tetragonal Cr5B3 in I4/mcm, No. 140; r2SCAN, from the optical spectrum; free-carrier plasma frequency ωp: 4.58 eV
orthorhombic La3Ag11 in Immm, No. 71; r2SCAN+rVV10, from the optical spectrum; free-carrier plasma frequency ωp: 3.56 eV
tetragonal Sc2TiCo5B2 in P4/mbm, No. 127; r2SCAN+rVV10, from the optical spectrum; free-carrier plasma frequency ωp: 2.50 eV
hexagonal Sc5NiPb3 in P63/mcm, No. 193; r2SCAN, from the optical spectrum; free-carrier plasma frequency ωp: 2.20 eV
orthorhombic LaGaBiSb in C2221, No. 20; r2SCAN+rVV10, from the optical spectrum; free-carrier plasma frequency ωp: 3.34 eV
tetragonal ScZr2In in I4/mmm, No. 139, wavelength: 555, thickness: 200; PBEsol, from the optical spectrum; free-carrier plasma frequency ωp: 4.02 eV
Cu5Ge2 in Cmcm; r2SCAN, from the optical spectrum; free-carrier plasma frequency ωp: 7.32 eV
rhombohedral Hf2FeAl3 in R-3m, No. 166, wavelength: 633, thickness: 10; r2SCAN, from the optical spectrum; free-carrier plasma frequency ωp: 3.92 eV
trigonal Bi4GaTe7 in P-3m1, No. 164; r2SCAN+rVV10, from the optical spectrum; free-carrier plasma frequency ωp: 1.19 eV
orthorhombic Sc4BSe3 in Cmmm, No. 65; r2SCAN, from the optical spectrum; free-carrier plasma frequency ωp: 3.32 eV
hexagonal Nd2ZnSi3 in P6/mmm, No. 191; r2SCAN, from the optical spectrum; free-carrier plasma frequency ωp: 3.04 eV
rhombohedral Nb8Fe in R-3, No. 148, wavelength: 633, thickness: 10; r2SCAN+rVV10, from the optical spectrum; free-carrier plasma frequency ωp: 4.54 eV
orthorhombic YAlC in Cmcm, No. 63, wavelength: 1550, thickness: 10; r2SCAN, from the optical spectrum; free-carrier plasma frequency ωp: 2.75 eV
rhombohedral Cu3Cr3Te8 in R-3m, No. 166; r2SCAN, from the optical spectrum; free-carrier plasma frequency ωp: 2.36 eV
Zr3AlO in Cmcm; r2SCAN, from the optical spectrum; free-carrier plasma frequency ωp: 3.61 eV
orthorhombic Y3MgAl in Cmcm, No. 63, wavelength: 555, thickness: 200; PBEsol, from the optical spectrum; free-carrier plasma frequency ωp: 2.10 eV